Crystal & Symmetry & Functional & WGP extinction ratio at 193 nm [dB] & WGP transmission T (λ = 193 nm) [%] \\
\hline
Nd2WO6 & P212121 & Meep, on r2SCAN+U with the gap of HSE06 & 38.8 & 28 \\